DFT results

| Compound | Space group | Case | Method | Remark | Result |
|---|---|---|---|---|---|
| H$_{6}$Cu$_{3}$ZnO$_{6}$Cl$_{2}$ | P$\bar{3}$m1, No. 164 | Vac$_{\mathrm{O}}^{0}$ defect, 36-atom cell | DFT (r2SCAN) | - | mean outward relaxation of the nearest neighbours around the defect -1.102 Å; maximum change in position of a host atom 1.244 Å |
| Bi$_{4}$Ta$_{2}$O$_{11}$ | P$\bar{1}$, No. 2 | Hf$_{\mathrm{Ta}}$ defect (site 1 of 2), 1 in 4 | DFT (r2SCAN) | - | total spin moment per cell 1 μ_B; maximum atom-resolved spin moment 0.177 μ_B |
| Ca$_{4}$LuB$_{3}$O$_{10}$ | Cm, No. 8 | Vac$_{\mathrm{O}}^{0}$ defect (site 4 of 6), 36-atom cell | hybrid DFT (HSE06) | - | calculated largest E$_{g}$ near the Fermi energy 3.638 eV; calculated HOMO-LUMO gap 3.638 eV |
| Ti5Mn4Cu | P4/mmm | (110) surface, 6.3 Å film | DFT (r2SCAN) | doubtful | density of electronic states g(E) within roughly 0.2 eV on either side of the Fermi level 0.893 states/eV per atom; DOS spin polarization near E$_{F}$ -31.64 %; maximum atom-resolved spin moment 3.314 μ_B |
| W$_{3}$Se$_{2}$Te$_{4}$ | P$\bar{6}$m2, No. 187 | P$_{\mathrm{Te}}$ defect (site 1 of 2), 1 in 16 | SOGGA11 | doubtful | total spin moment per cell 0.000 μ_B; maximum atom-resolved spin moment 0.000 μ_B |
| CsRb$_{3}$Cd$_{2}$Sn$_{2}$Te$_{8}$ | P222, No. 16 | - | DFT (PBEsol) | - | hole effective mass m$_{h}$* harmonically averaged over directions 0.562 m_e; ΔE$_{mix}$ vs. I$\bar{4}$2m Rb$_{2}$CdSnTe$_{4}$ and I$\bar{4}$2m Cs$_{2}$CdSnTe$_{4}$ 1.774 meV atom⁻¹ |
| Cu$_{2}$ZnHfS$_{4}$ | P$\bar{4}$2m, No. 111 | - | DFT (r2SCAN) | - | bulk modulus B$_{0}$ 80 GPa |
| BaCrP$_{2}$O$_{7}$ | P$\bar{1}$, No. 2 | - | DFT (r2SCAN) | - | maximum atom-resolved spin moment 3.737 μ_B |
| CuAu-type NiPt | - | Cd$_{\mathrm{Pt}}$ defect, 6.25% Cd | DFT (r2SCAN) | - | density of electronic states g(E) within roughly 0.4 eV on either side of the Fermi level 1.069 states/eV per atom |
| φ-AgIn$_{2}$ | - | Ga$_{\mathrm{Ag}}$ defect, 1 in 8 | DFT-LDA | - | density of electronic states g(E) within roughly 0.4 eV on either side of the Fermi level 0.376 states/eV per atom |
| Mg$_{2}$PbS$_{3}$ | P$\bar{3}$m1, No. 164 | - | DFT (PBEsol) | - | hole effective mass m$_{h}$* harmonically averaged over directions 0.394 m_e; G$_{VRH}$ 40.95 GPa; aggregate Young's modulus Y (VRH) 103.1 GPa; elastic constant C$_{11}$ 116.2 GPa; elastic constant C$_{12}$ 42.87 GPa |
| ZrIrSn | P-62c | In substituting for Sn, 1 in 12 | hybrid DFT (HSE06) | - | density of electronic states g(E) within roughly 0.4 eV on either side of the Fermi level 0.259 states/eV per atom |
| (110)-oriented RuCoCu$_{2}$ surface | P4/mmm, No. 123 | 7.1 Å film | PET-OMat-S (machine-learned potential) | - | E$_{surf}$ 1.98 J/m2 |
| Sc$_{2}$HfCu | - | (110) film, about 9 Å thick (on the ordered crystal's own axes) | HISS | - | density of electronic states g(E) within roughly 0.2 eV on either side of the Fermi level 0.822 states/eV per atom |
| CaPt$_{3}$Al$_{2}$ | P6/mmm, No. 191 | - | hybrid DFT (HSE06) | - | density of electronic states g(E) within roughly 0.4 eV on either side of the Fermi level 0.226 states/eV per atom |
| WMoGe$_{2}$ | P$\bar{6}$m2, No. 187 | - | DFT (r2SCAN) | - | density of electronic states g(E) within roughly 0.2 eV on either side of the Fermi level 0.314 states/eV per atom; ⟨v$_{F}$⟩ 4.489 10⁵ m/s |
| Ra$_{2}$ZnBi$_{2}$ | C2/c, No. 15 | Vac$_{\mathrm{Ra}}^{0}$ defect, 30-atom cell, from the pure elements | hybrid DFT (HSE06) | doubtful: it includes the strain energy of another functional's geometry | formation energy 3.60 eV |
| Hf$_{2}$NbVN$_{4}$ | Cm, No. 8 | Va$_{\mathrm{N}}^{0}$ defect (next to 4 Hf, 1 Nb and 1 V), 32-atom cell | PBEsol+DMFT | - | long-time d-shell moment in the paramagnet (maximum over sites) 0.555 μ_B; largest equal-time local magnetic moment of any d shell 1.846 μ_B |
| Cr$_{3}$Co$_{5}$ | Cmmm, No. 65 | - | optB88-vdW | doubtful: it includes the strain energy of another functional's geometry | ΔH$_{f}$ 0.11 eV atom⁻¹ |
| Ta4IrC2 | Cmcm | neutral Ta vacancy (4-fold site), 42-atom cell | DFT (r2SCAN) | - | density of electronic states g(E) within roughly 0.4 eV on either side of the Fermi level 0.459 states/eV per atom |
| MgCdZn$_{8}$Te$_{10}$ | P1, No. 1 | Vac$_{\mathrm{Te}}^{0}$ defect (site 9 of 10), 40-atom cell, from the pure elements | TM | doubtful: it includes the strain energy of another functional's geometry | formation energy 3.15 eV |
| Ca4Cu3Al | Pmm2 | neutral Al vacancy, 32-atom cell, from the pure elements | PET-OMat-S (machine-learned potential) | - | formation energy 0.68 eV |
| Mg2CuInS4 | I-42m | - | DFT (PBEsol) | - | θ$_{D}$ from the mean sound velocity 300.1 K |
| SrNbIr | P4/nmm, No. 129 | - | DFT (r2SCAN) | - | density of electronic states g(E) within roughly 0.2 eV on either side of the Fermi level 0.745 states/eV per atom |
| TaMoRuRh$_{5}$ | Amm2, No. 38 | - | DFT (r2SCAN) | - | calculated E$_{g}$ 0.00 eV |
| Cs2RbNbOF5 | I4mm | (100) surface, 9.9 Å film | hybrid DFT (HSE06) | - | calculated E$_{g}$ 0.00 eV |
| Sc$_{4}$SiGeO$_{10}$ | I$\bar{4}$m2, No. 119 | - | hybrid DFT (HSE06) | doubtful: it includes the strain energy of another functional's geometry | ΔE$_{mix}$ vs. I41/amd Sc$_{2}$SiO$_{5}$ and I41/amd Sc$_{2}$GeO$_{5}$ 2.923 meV atom⁻¹ |
| AgBF$_{5}$ | P4/n, No. 85 | O$_{\mathrm{F}}$ defect (2-fold site), 5% O | HSE12s | - | density of electronic states g(E) within roughly 0.4 eV on either side of the Fermi level 0.263 states/eV per atom |
| LiH3N3C3O3Cl | R3m | S substituting for Cl, 1 in 4 | hybrid DFT (HSE06) | - | lattice parameter a 7.726 Å; lattice parameter c 10.20 Å; average distance from the dopant site to its 3 nearest neighbors 2.097 Å; relative change in volume per atom 1.895 % |
| theta-CuGa2 | P4/mmm | (001) surface, 17.3 Å film | DFT (r2SCAN) | - | work function Φ 4.80 eV |
| (11$\bar{2}$0)-oriented LaYAsSb surface | R3m, No. 160 | 10.8 Å film | DFT (PBEsol) | - | density of electronic states g(E) within roughly 0.2 eV on either side of the Fermi level 0.379 states/eV per atom |
| (11$\bar{2}$0)-oriented Hf$_{2}$AlN surface | R$\bar{3}$m, No. 166 | 4.7 Å film | SOGGA | - | work function Φ 3.50 eV |